Calculated properties

Crystal  Space group  Functional  Volume [Å³/atom]
monoclinic TiScNa2O4  P2/m, monoclinic  DFT-r2SCAN  11.2